Simulation summary

| Compound | Space group | System | Theory | Result |
|---|---|---|---|---|
| rhombohedral BrCaCsO6Sr | R3, rhombohedral | at the lattice parameters of CsSrCaO6I | r2SCAN | calculated E_gap 1.70 eV |
| tetragonal calcium ruthenium oxide CaRuO4 | I41/amd, tetragonal | - | OFR2 | atomic volume 14.6 A^3/atom |
| orthorhombic nickel platinum telluride NiPt3Te4 | Fmmm, orthorhombic | +2% (001) biaxial strain | r2SCAN | atomic volume 26.4 A^3/atom |
| monoclinic intermetallic W2Pt4Ni3 | C2/m, monoclinic | - | PET-OMat-S (machine-learned potential) | lowest zone-centre optic mode frequency (negative when imaginary) 74.86 1/cm |